TiGeSi [#43]; LDA (remark: doubtful: it includes the strain energy of another functional's geometry); formation energy from the elements: -0.6 eV per atom
TaZrCu [#107]; GGA-PBEsol; DOS within ~0.2 eV of E$_F$: 0.939 states/eV per atom
Zr$_2$TiPdSi$_4$ [#6]; revPBE; DOS within ~0.4 eV of E$_F$: 0.551 states/eV per atom
HfMoN$_2$ [#187]; GGA-PBEsol; incompressibility: 314 GPa
Sc$_2$PCl$_3$ [#123], hafnium substituting for scandium, 1 in 8; GGA-PBEsol; energy of substitution: 1.0 eV
ZrSiC$_2$ [#160], (11-20) slab, 5.0 Å film; GGA-PBE; average nearest-neighbor distance: 1.940 Å; film thickness t from the outermost nuclear positions: 3.609 Å; shortest interatomic distance: 1.824 Å
InAlPAs [#156], neutral vacant phosphorus site, 36-atom cell, from the pure elements; PET-OMat-S (machine-learned potential); formation enthalpy: 3.1 eV
ZrTiSe$_4$ [#10], ultrathin sheet, 2 layers; LDA (remark: doubtful); DOS within ~0.2 eV of E$_F$: 0.186 states/eV per atom
Ga$_3$N$_2$As [#156], sulfur substituting for nitrogen (site 1 of 2), 1 in 8; r²SCAN; length of lattice vector a: 3.537 Å; c-axis lattice parameter: 8.698 Å; average bond length at the dopant site (4 nearest neighbors): 2.401 Å; change in average atomic volume: 6.336 %
Cs2SnI6 [Fm-3m]; PBEsol+D3(BJ); incompressibility: 24 GPa
Pb$_5$SnS$_4$Se$_2$ [#1], neutral vacant lead site (site 4 of 5), 36-atom cell, from the pure elements; r2SCAN+SOC (remark: doubtful: it includes the strain energy of another functional's geometry); formation enthalpy: 1.4 eV
zinc-blende SnGe, (110) slab, 4.3 Å film, hydrogen-capped; GGA-PBEsol; electron affinity: 3.4 eV